Crystal, Space group, Functional, Result
monoclinic Ag3TeSe2, "C2/m, monoclinic", r2SCAN+rVV10, Ag 4d projected DOS at the Fermi level (states/eV per Ag atom) 0.11; Te 5s projected DOS at the Fermi level (states/eV per Te atom) 0.013; Te 5p projected DOS at the Fermi level (states/eV per Te atom) 0.49; Se 4p projected DOS at the Fermi level (states/eV per Se atom) 0.45
La5Pd5Pt2, C2/m, r2SCAN, La 5d projected DOS at the Fermi level (states/eV per La atom) 0.85; La 4f projected DOS at the Fermi level (states/eV per La atom) 0.075; Pd 4d projected DOS at the Fermi level (states/eV per Pd atom) 0.14; Pt 5d projected DOS at the Fermi level (states/eV per Pt atom) 0.18
tetragonal Fe8As, "I4/mmm, tetragonal", r2SCAN, Fe 3d projected DOS at the Fermi level (states/eV per Fe atom) 0.55; As 4s projected DOS at the Fermi level (states/eV per As atom) 0.038; As 4p projected DOS at the Fermi level (states/eV per As atom) 0.26
tetragonal BaPdSn6, "P4/mmm, tetragonal", r2SCAN, Ba 5d projected DOS at the Fermi level (states/eV per Ba atom) 0.55; Pd 4d projected DOS at the Fermi level (states/eV per Pd atom) 0.28; Sn 5s projected DOS at the Fermi level (states/eV per Sn atom) 0.15; Sn 5p projected DOS at the Fermi level (states/eV per Sn atom) 0.39
orthorhombic Pd3Si, "Pnma, orthorhombic", r2SCAN, Pd 4d projected DOS at the Fermi level (states/eV per Pd atom) 0.14; Si 3p projected DOS at the Fermi level (states/eV per Si atom) 0.22
HfZrAu2Ga2, P-6m2, r2SCAN, Hf 5d projected DOS at the Fermi level (states/eV per Hf atom) 0.63; Zr 4d projected DOS at the Fermi level (states/eV per Zr atom) 0.70; Au 5d projected DOS at the Fermi level (states/eV per Au atom) 0.084; Ga 4s projected DOS at the Fermi level (states/eV per Ga atom) 0.006; Ga 4p projected DOS at the Fermi level (states/eV per Ga atom) 0.092
orthorhombic TiMo2, "Fmmm, orthorhombic", r2SCAN, Ti 3d projected DOS at the Fermi level (states/eV per Ti atom) 1.28; Mo 4d projected DOS at the Fermi level (states/eV per Mo atom) 0.59
orthorhombic BaAg2AsTe4, "I222, orthorhombic", r2SCAN+rVV10, Ag 4d projected DOS at the Fermi level (states/eV per Ag atom) 0.088; Ba 5d projected DOS at the Fermi level (states/eV per Ba atom) 0.10; As 4s projected DOS at the Fermi level (states/eV per As atom) 0.35; As 4p projected DOS at the Fermi level (states/eV per As atom) 0.071; Te 5s projected DOS at the Fermi level (states/eV per Te atom) 0.010; Te 5p projected DOS at the Fermi level (states/eV per Te atom) 0.60
monoclinic Sr2LaMn3O9, "C2/c, monoclinic", r2SCAN+U, Sr 4d projected DOS at the Fermi level (states/eV per Sr atom) 0.00; La 5d projected DOS at the Fermi level (states/eV per La atom) 0.00; La 4f projected DOS at the Fermi level (states/eV per La atom) 0.00; Mn 3d projected DOS at the Fermi level (states/eV per Mn atom) 0.024; O 2p projected DOS at the Fermi level (states/eV per O atom) 0.005
orthorhombic Pd3CuAg2, "Cmmm, orthorhombic", r2SCAN, Pd 4d projected DOS at the Fermi level (states/eV per Pd atom) 0.48; Cu 3d projected DOS at the Fermi level (states/eV per Cu atom) 0.20; Ag 4d projected DOS at the Fermi level (states/eV per Ag atom) 0.069
hexagonal CaPd12, "P6/mmm, hexagonal", r2SCAN, Ca 3d projected DOS at the Fermi level (states/eV per Ca atom) 0.089; Pd 4d projected DOS at the Fermi level (states/eV per Pd atom) 1.23
tetragonal Sr2Ni3IrSb4, "P-4m2, tetragonal", r2SCAN, Sr 4d projected DOS at the Fermi level (states/eV per Sr atom) 0.40; Ni 3d projected DOS at the Fermi level (states/eV per Ni atom) 0.73; Ir 5d projected DOS at the Fermi level (states/eV per Ir atom) 1.22; Sb 5s projected DOS at the Fermi level (states/eV per Sb atom) 0.065; Sb 5p projected DOS at the Fermi level (states/eV per Sb atom) 0.41